First-principles data

Task: estimate the G0W0+BSE result for rhombohedral SrBi2HfO6 in R3, no. 146 (4 GPa).
Answer: n at 589 nm including e–h interaction 2.513

Q: What does G0W0+BSE give for cubic Ba2ZrHfO6 in Fm-3m, no. 225?
A: The n at 589 nm including e–h interaction is 2.195.

Q: What does HSE06+BSE give for cubic BaZrO3 in Pm-3m (+3% shear strain between [110] and [001])?
A: The n at 589 nm including e–h interaction is 2.261.

Task: estimate the HSE06+BSE result for cubic LiHfIrSn in F-43m, no. 216.
Answer: n at 589 nm including e–h interaction 4.653

Q: What does HSE06+BSE give for rhombohedral Zn2Ga3InO8 in R-3m, no. 166?
A: The n at 589 nm including e–h interaction is 2.041.

Task: estimate the HSE06+BSE result for tetragonal Mg4CdO5 in I4/m, no. 87 (using the Mg4ZnO5 cell parameters).
Answer: n at 589 nm including e–h interaction 1.865

Task: estimate the HSE06+BSE result for monoclinic SnSi3O8 in C2/m, no. 12.
Answer: n at 589 nm including e–h interaction 1.855

Task: estimate the HSE06+BSE result for rock-salt SrO in Fm-3m (-0.8% uniaxial strain along [111]).
Answer: n at 589 nm including e–h interaction 2.078
In the lab, unstrained SrO (Fm-3m) shows a refractive index of 1.871 (at 589 nm).

Task: estimate the G0W0+BSE result for cubic GaAl3N4 in P-43m, no. 215 (+0.75% isotropic strain within the (001) plane).
Answer: n at 589 nm including e–h interaction 2.250

Q: What does HSE06+BSE give for orthorhombic Mg2TaN3 in Cmc2_1, no. 36?
A: The n at 589 nm including e–h interaction is 2.436.

Task: estimate the HSE06+BSE result for orthorhombic CdBe3S3Se in Pmm2, no. 25 (+3% strain along [100], no Poisson relaxation).
Answer: n at 589 nm including e–h interaction 2.516

Q: What does HSE06+BSE give for rhombohedral Ba3Ta2O8 in R-3m, no. 166?
A: The n at 589 nm including e–h interaction is 1.975.

Task: estimate the HSE06+BSE result for tetragonal Li4OBr2 in I4/mmm, no. 139 (uniaxial strain ε = +0.75% along [110]).
Answer: n at 589 nm including e–h interaction 2.020

Task: estimate the HSE06+BSE result for tetragonal BeZnS2 in P-4m2, no. 115.
Answer: n at 589 nm including e–h interaction 2.576

Task: estimate the G0W0+BSE result for beta-BeO (under biaxial strain of +2% in the (110) plane, other dimensions fixed).
Answer: n at 589 nm including e–h interaction 1.708
Experiment gives unstrained BeO (P63mc) a refractive index of 1.71 (average index).

Task: estimate the HSE06+BSE result for rhombohedral CdLa2SiO6 in R-3, no. 148.
Answer: n at 589 nm including e–h interaction 2.159